Simulation summary

* Li3Sr3SbP2 (P-62m, hexagonal): GGA-PBE net spin moment 0.00 Bohr magnetons per atom
* LiZn2InSe4 (Pmn21, orthorhombic): r²SCAN formation energy per atom -0.94 eV/atom
* Cu3BS3 (R-3, rhombohedral): HSE computed minimum direct band gap 2.52 eV, calculated density 3.73 g/cm³, E_compound − E_competing phases 68 meV/atom
* Ba2PdF6 (Cmce, orthorhombic): HSE computed minimum direct band gap 4.12 eV
* TaMnCo2As2 (P-4m2, tetragonal): GGA-PBE volume 15.1 Å3/atom
* Li3Sc3Nb2C4 (P-3m1): r²SCAN compression modulus 61 GPa
* Cs3PaSe4 (Pnma, orthorhombic), NSP calculation: r²SCAN+rVV10 volume 42.5 Å3/atom
* BeGeF4 (R3): HSE06+D3 computed minimum direct band gap 6.60 eV, calculated density 2.57 g/cm³, E_compound − E_competing phases 127 meV/atom
* Sr3SbBr3 (Pm-3m, cubic): r²SCAN+rVV10 formation energy per atom -2.02 eV/atom
* Cs2BeCoO4 (F-43m, cubic): r²SCAN formation energy per atom -1.75 eV/atom
* TaI2Cl2 (Immm, orthorhombic): DD-r²SCANH with spin-orbit coupling computed E_g 2.49 eV
* CaZn2As2 (P-3m1, trigonal): GGA-PBE calculated density 4.99 g/cm³, E_compound − E_competing phases -79 meV/atom, E_coh 2.67 eV/atom [measured: density = 5.06 g/cm³ (CaAl2Si2 type, X-ray density, X-ray diffraction)]
* Mn3Ni4Al (P4/mmm, tetragonal): r²SCAN calculated density 7.24 g/cm³, E_compound − E_competing phases 15 meV/atom, E_coh 4.37 eV/atom, N(E_F) 0.39 per eV per atom
* Sr2Mn2OSe2F2 (I4/mmm, tetragonal): r²SCAN calculated density 5.10 g/cm³, E_compound − E_competing phases -9 meV/atom, E_coh 4.77 eV/atom
* SrFeO2Cl (Pnna, orthorhombic): r²SCAN volume 16.8 Å3/atom
* SmAu2Ge2 (P21/m): r²SCAN volume 20.3 Å3/atom